Computed values

We ran LAK on tetragonal CdPbSe₂ [P4/mmm] and found that its density of states within about 0.2 eV of the Fermi energy is 0.098 states/eV per atom.
When cubic AuPd [Pm3̄m] is calculated with PBE, the density of states within about 0.2 eV of the Fermi energy is 0.637 states/eV per atom and the average v_F is 4.744 10⁵ m/s.
When rhombohedral BiCuTe₂ [R3m] is calculated with PBEsol, the density of states within about 0.2 eV of the Fermi energy is 0.327 states/eV per atom.
When cubic Co₂P [Fm3̄m] (+0.75% biaxial strain in the (001) plane) is calculated with PBEsol, the density of states within about 0.2 eV of the Fermi energy is 0.528 states/eV per atom, the average v_F is 4.845 10⁵ m/s, the strain energy is 2.014 meV per atom and the average in-plane stress (σ_xx + σ_yy)/2 (tensile > 0) is 3.819 GPa.